Relaxed structures from a DFT study of these cases:
- C on O's site with added H near the interface of amorphous Al2O3 on amorphous In3GaZn2O8
- C on O's site near the interface of amorphous Al2O3 on amorphous In3GaZn2O8

They can include metastable forms and reference structures, such as a clean host or a free molecule. Learned potentials proposed many of the starting structures, and made any amorphous part.

A periodic cell (Al52CGa10HIn30O157Zn20, charge +5), relaxed in HSE06:
271
Lattice="11 0 0 0 11 0 0 0 26.1985" pbc="T T T"
O 7.647 9.458 0.217
O 0.268 9.951 0.332
In 8.191 3.366 0.526
In 2.724 3.849 0.603
Zn 3.486 0.367 0.667
O 5.647 7.366 0.683
Zn 6.897 0.141 0.837
Ga 5.897 5.551 1.05
O 6.086 2.864 1.096
O 9.239 5.027 1.121
In 0.048 5.984 1.069
In 3.548 7.531 1.104
O 1.383 7.627 1.175
In 9.404 9.03 1.163
O 4.034 5.29 1.366
Zn 0.106 2.647 1.653
O 3.235 9.739 1.749
O 3.274 2.09 1.837
O 9.284 2.227 1.89
Zn 1.331 9.557 2.021
O 1.059 4.272 2.231
O 9.717 7.411 2.442
O 5.893 0.063 2.514
O 0.852 0.912 2.582
O 8.866 10.436 2.733
In 5.348 2.071 2.821
O 6.616 5.74 2.81
Zn 8.581 5.748 2.795
O 4.073 7.369 3.149
Zn 4.299 5.262 3.343
Ga 2.352 1.618 3.423
Ga 10.33 0.25 3.477
In 4.431 9.643 3.471
Zn 8.963 2.756 3.709
O 0.222 9.527 3.663
O 7.203 1.999 3.981
O 4.781 3.554 4.178
O 9.551 4.565 4.191
Ga 10.197 7.932 4.225
O 3.687 0.616 4.25
In 0.708 4.628 4.304
Zn 2.529 7.252 4.333
In 7.345 10.788 4.348
O 0.628 6.755 4.443
O 6.151 9.072 4.434
In 6.458 7.032 4.634
O 2.76 5.363 4.693
O 10.07 1.483 4.814
O 1.744 2.724 4.801
O 8.584 7.336 5.008
O 3.065 8.967 5.112
Zn 1.304 9.717 5.255
In 6.46 2.948 5.662
O 6.813 5.086 5.743
In 3.312 3.857 5.867
O 8.726 10.32 5.923
Zn 4.403 0.698 6.064
In 8.923 5.142 6.136
O 6.375 0.689 6.151
O 10.873 8.52 6.227
O 5.179 7.084 6.349
Zn 1.226 1.776 6.532
O 4.655 2.594 6.715
O 0.109 4.953 6.68
Zn 0.622 6.8 6.663
O 1.186 10.884 6.714
In 9.325 1.125 6.792
O 8.279 3.074 6.85
In 3.994 8.565 6.978
In 8.71 8.557 7.059
Zn 5.798 5.574 7.386
O 2.174 3.224 7.539
O 8.983 6.569 7.597
O 4.275 10.517 7.674
O 2.032 7.975 7.755
Ga 0.675 9.48 7.857
O 10.889 1.929 8.024
In 6.47 0.015 8.197
O 6.897 8.958 8.188
O 4.151 5.007 8.314
In 0.4 3.925 8.561
O 8.369 0.895 8.68
In 3.945 2.903 8.714
O 10.03 9.174 8.689
In 7.675 2.952 8.928
O 6.758 4.888 9.039
O 5.739 1.841 9.16
Zn 8.44 5.893 9.269
O 1.399 10.128 9.472
Zn 0.748 1.007 9.575
O 9.501 4.208 9.591
In 3.385 10.652 9.648
Zn 2.215 7.718 9.665
O 2.727 1.577 9.876
O 4.256 8.851 10.011
In 4.876 5.462 10.203
In 6.526 8.548 10.229
Ga 10.099 8.351 10.347
O 1.308 4.062 10.522
O 0.51 7.206 10.538
O 8.473 7.416 10.467
O 6.76 10.592 10.553
In 8.704 0.372 10.834
O 4.383 3.532 10.856
O 10.499 1.543 11.043
O 7.748 2.36 11.045
O 3.127 6.587 10.981
Zn 5.796 2.189 11.177
O 5.976 6.781 11.27
Ga 2.674 3.174 11.537
In 9.372 3.545 11.568
O 9.754 9.649 11.594
In 1.35 5.766 11.834
Zn 7.856 6.593 12.134
In 4.041 8.106 12.119
O 2.751 9.763 12.473
O 2.171 1.708 12.555
O 5.816 9.014 12.593
Zn 6.33 10.799 12.565
Ga 0.361 1.585 12.695
O 8.33 4.875 12.782
O 5.194 1.354 12.944
O 2.676 4.483 12.897
H 1.953 9.388 12.936
O 10.724 3.283 13.142
O 8.123 0.058 13.184
Ga 9.161 9.497 13.361
O 8.24 7.877 13.569
O 0.296 6.012 13.655
O 10.707 0.379 13.822
In 3.208 0.47 13.827
Zn 4.239 5.075 13.814
O 4.371 7.07 13.949
O 5.846 4.047 14.042
O 0.928 8.861 14.188
In 6.352 8.002 14.336
Ga 5.967 2.251 14.382
Al 7.701 4.339 14.357
Al 10.883 4.471 14.426
O 7.781 2.543 14.538
Al 0.687 7.282 14.87
In 9.01 0.957 15.045
C 4.36 10.065 15.017
Al 0.502 10.32 15.11
O 9.578 9.786 15.188
O 5.65 10.084 15.156
O 1.704 0.723 15.385
O 9.396 4.543 15.391
O 3.648 9.137 15.443
O 7.272 5.667 15.511
O 2.08 6.621 15.699
O 0.902 4.045 15.806
Al 3.768 7.288 15.806
O 4.135 5.446 15.948
O 5.359 1.535 16.022
O 10.34 7.175 16.03
O 3.036 3.095 16.248
O 5.623 7.45 16.191
Al 1.327 2.244 16.299
Al 2.449 4.865 16.316
Al 8.836 6.232 16.318
O 10.417 2.044 16.361
Al 5.78 5.611 16.545
O 7.862 0.254 16.707
Al 9.77 8.785 16.698
O 0.349 9.682 16.803
Al 6.112 0.124 16.885
O 8.197 7.952 16.86
Al 9.696 3.556 17.043
Al 4.534 2.736 17.06
O 5.765 3.968 17.349
Al 6.605 8.042 17.606
O 8.158 2.863 17.677
O 3.654 7.591 17.739
O 5.583 9.623 17.656
O 8.974 5.139 17.773
O 2.262 5.109 18.105
O 6.599 6.15 18.103
O 2.781 10.284 18.12
Al 8.037 1.227 18.178
O 1.44 2.096 18.168
Al 7.294 4.332 18.21
Al 4.059 9.164 18.375
Al 1.047 9.559 18.387
O 4.087 1.92 18.536
O 6.391 0.883 18.665
O 10.499 3.423 18.848
Al 2.562 6.728 18.815
Al 2.607 0.907 18.875
O 10.072 8.985 18.916
O 1.309 7.938 19.022
O 9.382 0.78 19.198
Al 10.959 1.672 19.225
Al 1.111 4.278 19.174
O 6.798 8.264 19.348
O 0.856 0.014 19.401
O 0.145 5.704 19.515
Al 9.472 4.987 19.785
Al 7.228 6.576 19.807
Al 10.659 7.42 19.828
Al 5.144 1.464 19.917
O 7.548 4.584 19.95
O 8.956 6.728 20.004
Al 9.469 10.204 20.07
O 4.479 9.1 20.163
O 3.4 6.515 20.375
Al 6.324 9.602 20.413
O 3.295 0.768 20.517
O 1.956 4.033 20.759
O 0.547 1.797 20.928
O 7.968 10.05 20.926
O 5.94 2.679 21.005
O 5.915 6.196 20.953
O 5.642 0.181 21.119
Al 0.998 0.028 21.25
Al 4.769 7.538 21.267
Al 6.134 4.467 21.427
O 2.088 9.598 21.428
Al 3.762 10.301 21.431
O 9.829 4.527 21.485
O 10.424 10.26 21.522
Al 2.942 5.301 21.57
O 0.105 7.421 21.553
Al 1.358 2.875 22.006
O 6.181 8.616 21.964
O 4.356 4.44 22.241
Al 6.583 1.498 22.3
Al 1.671 8.018 22.329
Al 0.028 5.684 22.353
O 1.792 6.11 22.624
O 3.595 7.985 22.561
Al 7.611 9.466 22.593
O 8.224 2.189 22.682
Al 8.873 4.036 22.93
O 7.184 4.713 22.92
O 2.735 2.306 23.024
O 1.011 0.329 23.058
O 0.535 3.827 23.193
O 3.957 10.78 23.188
Al 10.561 10.017 23.278
O 9.061 8.897 23.422
O 6.956 10.947 23.4
Al 4.154 3.227 23.518
O 9.782 5.823 23.631
Al 2.551 0.679 23.736
O 5.579 2.169 23.674
O 0.774 8.757 23.836
O 5.03 6.307 24.244
Al 4.156 7.772 24.21
Al 5.383 10.705 24.248
Al 8.702 1.558 24.279
Al 6.611 5.691 24.31
Al 9.303 7.347 24.326
O 9.96 0.3 24.515
O 9.362 3.303 24.61
O 5.389 9.012 24.718
O 7.598 7.123 24.772
Al 0.128 3.659 24.875
O 4.083 3.256 25.299
O 2.828 7.989 25.35
O 2.204 0.383 25.406
Al 0.433 0.508 25.588
O 7.516 1.646 25.604
Al 5.679 2.323 25.594
Al 1.037 8.355 25.601
Al 6.604 8.239 25.732
O 5.152 0.567 25.799
O 6.731 4.729 25.797
O 1.093 4.806 25.81
O 10.315 7.613 25.778
O 0.424 2.235 25.936

A periodic cell (Al52CGa10HIn30O157Zn20, charge +4, net moment 1 μB), relaxed in HSE06:
271
Lattice="11 0 0 0 11 0 0 0 26.1985" pbc="T T T"
O 0.294 10.028 0.226
O 7.541 9.449 0.279
In 8.247 3.462 0.464
O 5.564 7.179 0.638
In 2.602 3.784 0.655
Zn 6.863 0.184 0.811
Zn 3.557 0.361 0.753
Ga 5.775 5.304 1.043
O 9.253 5.103 1.105
In 3.494 7.476 1.084
O 1.337 7.687 1.142
In 9.39 9.089 1.097
O 6.018 3.171 1.174
O 3.902 5.236 1.419
In 0.103 6.002 1.374
Zn 0.089 2.445 1.605
O 3.278 9.687 1.743
O 9.232 2.246 1.813
O 3.327 2.047 1.921
Zn 1.343 9.676 1.932
O 1.087 4.001 2.272
O 9.502 7.467 2.401
O 5.869 0.123 2.502
O 0.878 0.812 2.592
O 8.901 10.476 2.684
In 5.377 2.133 2.817
O 6.55 5.66 2.798
Zn 8.495 5.726 2.763
O 3.996 7.301 3.154
Zn 4.194 5.22 3.389
Ga 10.385 0.111 3.549
Ga 2.367 1.54 3.453
In 4.36 9.522 3.522
O 0.274 9.429 3.609
Zn 8.995 2.68 3.651
O 0.615 6.503 3.671
O 7.229 1.969 3.96
Ga 10.239 7.737 4.101
O 4.747 3.54 4.231
O 9.575 4.479 4.15
In 7.345 10.729 4.22
O 3.569 0.402 4.308
In 0.729 4.462 4.324
Zn 2.392 7.148 4.273
O 6.182 8.996 4.282
In 6.442 6.958 4.553
O 10.15 1.443 4.788
O 2.677 5.311 4.837
O 1.805 2.604 4.875
O 8.554 7.124 4.989
O 3.047 8.749 5.231
Zn 1.27 9.464 5.282
In 6.492 2.81 5.679
O 6.888 4.908 5.734
O 8.846 10.215 5.75
O 10.881 8.095 5.876
Zn 4.404 0.528 6.032
In 3.338 3.815 5.982
O 6.41 0.541 6.06
In 8.961 5.035 6.075
O 5.272 7.007 6.3
Zn 1.295 1.584 6.518
In 9.438 0.959 6.727
O 4.668 2.405 6.654
O 0.161 4.743 6.656
O 1.042 10.679 6.707
O 8.376 2.897 6.829
In 8.877 8.436 6.86
Zn 0.398 6.63 7.045
In 3.987 8.357 7.114
Zn 5.856 5.474 7.278
O 2.232 2.965 7.611
O 9.313 6.46 7.589
O 4.315 10.43 7.681
O 1.861 7.779 7.81
O 7.15 8.855 8.019
Ga 0.913 9.423 8.045
O 10.96 1.713 8.064
O 4.203 4.778 8.107
In 6.466 10.864 8.075
O 8.412 0.649 8.601
In 0.445 3.71 8.563
O 10.213 9.015 8.617
In 4.065 2.659 8.661
In 7.79 2.847 8.849
O 6.849 4.814 8.923
O 5.949 1.785 9.035
Zn 8.527 5.79 9.198
O 4.291 8.174 9.254
Zn 1.102 0.914 9.583
O 9.536 4.091 9.601
O 1.718 10.037 9.574
Zn 2.365 7.493 9.704
In 6.529 8.287 9.888
In 3.8 10.3 9.87
O 2.985 1.413 10.035
In 4.9 5.292 10.005
Ga 10.168 8.18 10.289
O 5.98 10.285 10.288
O 1.462 3.911 10.448
O 8.517 7.305 10.4
In 9.096 0.315 10.52
O 0.611 7.083 10.611
O 4.539 3.399 10.748
O 10.761 1.495 10.908
Zn 5.935 1.942 11.04
O 7.943 2.078 10.964
O 3.254 6.313 11.026
O 6.043 6.604 11.073
Ga 2.824 2.888 11.368
O 9.757 9.599 11.434
In 9.234 3.565 11.605
In 1.481 5.524 11.855
O 3.724 9.589 11.918
Zn 7.898 6.732 12.219
In 4.508 7.556 12.205
O 2.092 1.302 12.542
Zn 5.642 10.341 12.547
O 5.413 1.206 12.712
Ga 0.175 1.54 12.715
O 6.262 8.544 12.726
O 8.137 4.852 12.758
O 2.694 4.03 12.863
O 10.652 3.273 13.084
O 10.005 0.364 13.414
Ga 9.913 9.41 13.38
O 8.78 7.884 13.503
O 0.399 5.818 13.644
In 2.514 9.511 13.595
O 0.607 8.683 13.848
C 2.323 1.196 13.865
O 3.379 7.558 13.868
O 5.819 3.75 14.148
H 3.347 1.282 14.222
Zn 4.007 4.283 14.184
Ga 6.099 1.893 14.255
Al 7.612 4.208 14.359
O 7.89 2.362 14.453
Al 10.839 4.359 14.474
O 1.331 1.641 14.575
In 7.167 8.559 14.631
O 6.441 10.503 14.697
Al 0.632 7.151 14.786
O 9.303 9.794 15.194
In 9.13 0.892 15.32
O 9.315 4.46 15.366
O 7.219 5.671 15.394
O 3.049 9.367 15.628
O 4.053 5.658 15.706
Al 3.617 7.548 15.71
O 0.881 4.173 15.888
O 1.923 6.776 15.896
O 10.257 7.134 15.914
O 5.595 7.629 15.908
O 5.32 1.503 15.954
O 3.089 3.325 16.188
Al 8.776 6.149 16.214
Al 1.339 2.44 16.374
Al 2.407 5.072 16.398
Al 5.705 5.782 16.37
Al 6.146 10.98 16.356
O 10.428 2.121 16.504
Al 9.815 8.774 16.508
Al 1.977 10.25 16.631
O 8.142 8.003 16.732
O 7.805 0.294 16.902
O 2.086 0.938 16.903
Al 4.559 2.752 16.979
O 0.372 9.578 17.017
Al 9.5 3.501 17.218
O 5.659 4.125 17.213
O 5.482 9.713 17.384
Al 6.504 8.129 17.506
O 8.788 5.135 17.692
O 7.908 2.817 17.796
O 3.74 7.639 17.757
O 6.477 6.313 18.001
Al 7.131 4.413 18.174
O 2.286 5.222 18.179
O 2.635 10.094 18.306
Al 7.825 1.175 18.415
Al 4.129 9.222 18.4
O 4.168 1.96 18.486
O 1.39 2.594 18.566
Al 2.514 1.095 18.753
Al 0.816 9.54 18.808
Al 2.606 6.827 18.855
O 10.195 3.464 18.973
O 6.386 0.541 19.19
Al 1.102 4.306 19.203
O 1.256 7.891 19.165
O 9.303 0.862 19.339
O 6.744 8.471 19.25
O 10.105 9.069 19.273
Al 10.854 1.83 19.425
O 0.813 0.224 19.467
O 0.018 5.681 19.481
Al 7.141 6.748 19.734
O 7.412 4.684 19.905
Al 9.363 4.985 19.855
Al 10.591 7.375 19.926
Al 5.017 1.498 20.026
O 8.868 6.76 19.968
O 4.481 9.285 20.16
Al 6.313 9.932 20.334
Al 9.409 10.337 20.267
O 3.266 0.855 20.439
O 3.401 6.665 20.43
O 1.887 4.219 20.857
O 5.879 6.345 20.913
O 5.86 2.781 21.007
O 0.452 1.924 21.144
O 7.913 10.188 21.07
Al 4.771 7.711 21.285
Al 0.939 0.205 21.442
O 5.487 0.313 21.402
Al 6.079 4.587 21.373
O 2.001 9.768 21.479
Al 3.729 10.425 21.5
O 9.768 4.592 21.56
Al 2.922 5.465 21.626
O 0.038 7.429 21.631
O 10.385 10.426 21.692
O 6.119 8.752 21.95
Al 1.347 3.054 22.09
O 4.321 4.554 22.237
Al 6.474 1.623 22.347
Al 1.614 8.123 22.371
Al 0.014 5.727 22.476
O 3.551 8.195 22.546
O 8.131 2.266 22.705
O 1.797 6.261 22.712
Al 7.49 9.549 22.672
O 7.13 4.818 22.857
O 2.727 2.413 23.036
Al 8.78 4.087 22.965
O 0.983 0.439 23.344
O 0.557 4.014 23.286
O 3.901 10.857 23.301
Al 10.401 9.994 23.392
O 6.947 0.054 23.547
Al 4.117 3.378 23.548
O 8.937 8.893 23.456
O 5.542 2.34 23.718
O 9.729 5.854 23.718
O 0.698 8.81 23.846
Al 2.594 0.841 23.869
O 4.962 6.415 24.11
Al 4.095 7.883 24.195
Al 8.559 1.548 24.286
Al 6.514 5.745 24.254
Al 5.348 10.783 24.345
Al 9.207 7.362 24.397
O 9.813 0.308 24.543
O 9.307 3.34 24.61
O 7.513 7.113 24.83
O 5.34 9.076 24.803
Al 0.049 3.791 24.944
O 4.001 3.367 25.33
O 2.772 8.027 25.333
Al 0.47 0.564 25.375
O 2.277 0.555 25.534
Al 5.675 2.554 25.615
O 6.594 4.615 25.62
Al 0.973 8.379 25.61
O 7.45 1.758 25.676
O 5.158 0.729 25.848
O 10.228 7.725 25.79
Al 6.515 8.206 25.812
O 0.397 2.28 25.852
O 0.999 4.889 25.948

A periodic cell (Al52CGa10HIn30O157Zn20, charge +3), relaxed in HSE06:
271
Lattice="11 0 0 0 11 0 0 0 26.1985" pbc="T T T"
O 0.308 10.028 0.223
O 7.545 9.445 0.286
In 8.254 3.457 0.474
In 2.604 3.769 0.667
O 5.569 7.176 0.654
Zn 6.875 0.183 0.822
Zn 3.579 0.356 0.77
O 9.262 5.096 1.109
Ga 5.775 5.296 1.051
In 3.497 7.471 1.085
O 1.341 7.684 1.144
In 9.396 9.09 1.103
O 6.022 3.166 1.186
O 3.902 5.229 1.419
In 0.113 5.993 1.398
Zn 0.091 2.425 1.615
O 3.285 9.681 1.749
O 9.233 2.238 1.822
O 3.333 2.041 1.931
Zn 1.348 9.688 1.933
O 1.093 3.976 2.287
O 9.497 7.461 2.398
O 5.874 0.12 2.505
O 0.883 0.798 2.608
O 8.903 10.474 2.689
In 5.378 2.13 2.833
O 6.557 5.649 2.798
Zn 8.501 5.712 2.772
O 3.995 7.29 3.153
Zn 4.183 5.214 3.393
Ga 2.372 1.537 3.466
In 4.362 9.515 3.53
Ga 10.385 0.098 3.569
O 0.271 9.415 3.601
Zn 8.995 2.665 3.663
O 0.611 6.484 3.651
O 7.225 1.963 3.972
Ga 10.235 7.721 4.096
O 4.743 3.544 4.236
O 9.572 4.467 4.151
In 7.347 10.723 4.234
O 3.59 0.405 4.308
In 0.726 4.444 4.34
Zn 2.384 7.14 4.266
O 6.184 8.987 4.286
In 6.441 6.943 4.551
O 10.142 1.433 4.8
O 2.666 5.308 4.839
O 1.81 2.595 4.884
O 8.549 7.108 4.979
O 3.043 8.745 5.215
Zn 1.261 9.445 5.279
In 6.499 2.793 5.702
O 6.893 4.889 5.745
O 8.856 10.205 5.747
O 10.88 8.069 5.858
Zn 4.412 0.522 6.043
In 3.345 3.826 5.995
O 6.422 0.534 6.076
In 8.963 5.008 6.086
O 5.247 6.968 6.271
Zn 1.307 1.578 6.537
O 0.154 4.732 6.649
O 4.666 2.4 6.656
O 1.024 10.672 6.689
In 9.449 0.936 6.758
O 8.382 2.879 6.841
In 8.868 8.418 6.851
Zn 0.387 6.62 7.06
In 3.988 8.339 7.098
Zn 5.859 5.466 7.29
O 2.227 2.982 7.6
O 9.303 6.442 7.585
O 4.319 10.411 7.666
O 1.855 7.777 7.787
O 7.129 8.829 7.983
Ga 0.899 9.418 8.03
O 10.971 1.698 8.069
O 4.2 4.775 8.108
In 6.479 10.855 8.098
O 8.424 0.637 8.64
In 0.444 3.693 8.576
O 10.201 8.979 8.573
In 4.055 2.657 8.667
In 7.791 2.836 8.863
O 6.835 4.81 8.934
O 5.947 1.787 9.039
Zn 8.519 5.777 9.202
O 4.294 8.143 9.21
Zn 1.087 0.893 9.644
O 9.533 4.087 9.595
O 1.692 10.004 9.568
Zn 2.348 7.52 9.699
In 3.784 10.296 9.842
In 6.505 8.251 9.856
O 2.993 1.378 9.967
In 4.863 5.295 10.023
Ga 10.15 8.166 10.259
O 6.006 10.256 10.253
O 1.466 3.901 10.442
O 8.492 7.3 10.388
In 9.076 0.338 10.609
O 0.581 7.047 10.551
O 4.497 3.393 10.753
O 10.737 1.537 10.92
O 7.92 2.107 10.974
O 3.233 6.34 11.02
Zn 5.918 1.997 11.051
O 6.01 6.608 11.092
Ga 2.788 2.859 11.412
O 9.772 9.578 11.403
In 9.25 3.561 11.608
In 1.471 5.527 11.835
O 3.74 9.567 11.84
Zn 7.879 6.748 12.226
In 4.468 7.58 12.228
O 2.071 1.329 12.406
Zn 5.621 10.334 12.419
O 5.446 1.185 12.695
O 8.134 4.86 12.748
O 6.24 8.559 12.744
Ga 0.195 1.54 12.759
O 2.694 4.079 12.861
O 10.657 3.293 13.086
O 9.872 0.393 13.293
Ga 9.925 9.423 13.355
O 8.762 7.914 13.498
O 0.383 5.873 13.608
In 2.539 9.694 13.63
C 2.367 0.94 13.741
O 0.621 8.73 13.83
O 3.353 7.685 13.889
H 3.309 1.376 14.073
O 5.811 3.724 14.136
Zn 3.996 4.243 14.203
Ga 6.109 1.853 14.26
Al 7.591 4.216 14.347
Al 10.823 4.417 14.434
O 1.286 1.456 14.487
O 7.888 2.384 14.461
In 7.155 8.607 14.623
O 6.503 10.569 14.732
Al 0.652 7.204 14.752
O 9.351 9.829 15.175
In 9.12 0.902 15.284
O 9.319 4.505 15.349
O 7.208 5.681 15.388
O 4.049 5.693 15.696
Al 3.59 7.598 15.717
O 3.039 9.386 15.723
O 0.92 4.167 15.789
O 1.911 6.784 15.891
O 10.266 7.164 15.889
O 5.599 7.662 15.918
O 5.352 1.517 15.986
Al 1.346 2.395 16.083
O 3.115 3.322 16.104
Al 8.782 6.17 16.188
Al 6.185 0.007 16.396
O 10.441 2.161 16.418
Al 2.407 5.081 16.368
Al 5.696 5.816 16.363
Al 9.827 8.799 16.487
O 8.15 8.035 16.721
Al 1.953 10.318 16.65
O 7.853 0.297 16.934
O 2.034 1.018 16.939
Al 4.564 2.771 16.967
O 0.357 9.619 17.05
Al 9.516 3.51 17.198
O 5.653 4.154 17.211
O 5.496 9.738 17.407
Al 6.513 8.153 17.507
O 8.801 5.154 17.674
O 7.917 2.835 17.779
O 3.74 7.656 17.776
O 6.491 6.334 17.998
Al 7.142 4.436 18.153
O 2.289 5.219 18.163
O 2.621 10.16 18.332
Al 7.852 1.203 18.427
Al 4.105 9.257 18.379
O 4.173 2 18.487
Al 2.512 1.153 18.78
O 1.415 2.597 18.795
Al 0.812 9.564 18.831
Al 2.605 6.831 18.852
O 10.187 3.471 18.961
O 6.4 0.571 19.189
Al 1.133 4.314 19.233
O 1.266 7.91 19.171
O 6.765 8.484 19.256
O 10.112 9.077 19.316
O 9.308 0.899 19.386
O 0.785 0.22 19.55
Al 10.868 1.861 19.504
O 0.038 5.687 19.49
Al 7.155 6.757 19.727
Al 9.378 4.986 19.846
O 7.417 4.694 19.893
Al 10.602 7.383 19.933
Al 5.027 1.521 20.02
O 8.882 6.759 19.972
O 4.483 9.305 20.15
Al 6.323 9.948 20.32
Al 9.429 10.361 20.291
O 3.398 6.67 20.434
O 3.291 0.88 20.45
O 1.882 4.263 20.912
O 5.886 6.359 20.908
O 5.867 2.798 21.015
O 7.919 10.198 21.073
O 0.417 1.924 21.245
Al 4.774 7.729 21.264
O 5.504 0.328 21.402
Al 6.091 4.602 21.367
Al 0.924 0.206 21.491
O 2.018 9.791 21.525
Al 3.744 10.454 21.497
O 9.781 4.592 21.561
O 0.057 7.427 21.639
Al 2.934 5.496 21.661
O 10.376 10.422 21.743
O 6.116 8.765 21.948
Al 1.355 3.071 22.119
Al 6.479 1.634 22.348
O 4.333 4.569 22.254
Al 1.622 8.133 22.389
Al 0.03 5.73 22.485
O 3.565 8.182 22.548
O 8.137 2.272 22.711
Al 7.489 9.556 22.666
O 1.807 6.281 22.755
O 7.139 4.826 22.858
Al 8.792 4.094 22.967
O 2.736 2.416 23.054
O 0.568 4.032 23.315
O 3.92 10.865 23.309
O 0.993 0.432 23.408
Al 10.38 9.975 23.43
O 8.919 8.881 23.471
O 6.958 0.058 23.554
Al 4.128 3.385 23.557
O 5.552 2.347 23.726
O 9.73 5.854 23.717
Al 2.617 0.845 23.893
O 0.691 8.803 23.861
O 4.963 6.407 24.145
Al 4.103 7.88 24.197
Al 8.559 1.545 24.29
Al 6.516 5.735 24.264
Al 9.203 7.353 24.41
Al 5.363 10.78 24.352
O 9.805 0.301 24.563
O 9.311 3.342 24.617
O 5.351 9.071 24.807
O 7.515 7.096 24.852
Al 0.05 3.793 24.963
O 4.008 3.364 25.34
O 2.779 8.035 25.336
Al 0.489 0.564 25.36
O 2.3 0.573 25.56
Al 5.684 2.556 25.623
O 6.595 4.6 25.625
Al 0.976 8.375 25.619
O 7.457 1.758 25.684
O 10.227 7.727 25.796
Al 6.519 8.199 25.822
O 5.172 0.727 25.853
O 0.401 2.277 25.86
O 1.003 4.887 25.969
